Within vdW-DF-cx, a (001)-oriented surface of GaSb (P4$_{2}$/mnm) (8.7 Å thick layer) (remark: doubtful: it includes the strain energy of another functional's geometry) is found to have a γ$_{surf}$ of 0.52 J/m².
A 2D sheet of PtSe$_{2}$ was studied in optPBE-vdW, where its calculated maximum bandgap in the neighbourhood of the Fermi energy equals 1.328 eV and its calculated E$_{gap}$ (HOMO-LUMO) equals 1.328 eV.
Within r2SCAN+SOC, a V$_\text{Ir}^{0}$ center in LaHf$_{2}$Ir$_{2}$ (I4/mmm) (25-atom simulation cell) is found to have a near-Fermi-level density of states (DOS, window half-width ≈ 0.4 eV) of 0.830 states/eV per atom.
Within SG4, BaSeAsPO$_{8}$ (Cm) is found to have an electron band mass of 0.87 m₀.
A Si$_\text{Al}$ center (site 2 of 4) in Hf$_{3}$NbAl$_{8}$ (Cm) (on 1 of 24 sublattice sites) was studied in GGA-PBEsol, where its near-Fermi-level density of states (DOS, window half-width ≈ 0.4 eV) equals 0.448 states/eV per atom.
Zr substituting for Ta (site 3 of 3) in Ta5W4Mo (P4/mmm) (1 in 20) was studied in GGA-PBEsol, where its ΔE$_{sub}$ equals 0.71 eV.
A V$_\text{Pd}^{0}$ center in Pd$_{2}$OCl$_{2}$ (I4$_{1}$/amd) (30-atom simulation cell) was studied in r²SCAN, where its maximum displacement of a host atom from its unrelaxed position equals 0.306 Å.
Within rVV10, a Li$_\text{i}^{0}$ center in Sn$_{3}$Br$_{2}$I$_{4}$ (P-3m1) (36-atom supercell, referenced to the pure elements) is found to have a formation enthalpy of -0.57 eV.